First-principles data

Sc2O2Se [I4/mmm, no. 139]
functional: MACE-MPA-0 (machine-learned potential)
volume: 14.9 Å³/atom